Simulation summary

compound & case & method & remark & deformation energy of the surface [eV] & deformation energy of the adsorbate [eV] & interaction energy of the deformed adsorbate and surface [eV] & nonlocal dispersion term of the adsorption energy [eV] & zero-point energy change on adsorption [eV] & highest harmonic wavenumber of the adsorbate [cm-1] \\
\hline
MoCl5 adsorbed on chlorinated monoclinic HfO2(-111), with 2.3 terminal Cl and 6.9 bridging Cl per nm² & coverage 0.76 per nm², intact & r2SCAN+rVV10 & - & 0.07 & 0.35 & -1.00 & -0.45 & 0.02 & 420 \\
OH adsorbed on β-Si3N4(10-10) with 4.5 NH2 and 4.5 NH per nm² & coverage 0.76 per nm², intact & r2SCAN+rVV10 & at best metastable, as a reacted form is lower in r2SCAN+rVV10; a bond of the surface opens & 5.05 & 0.02 & -6.29 & -0.08 & 0.16 & 3055 \\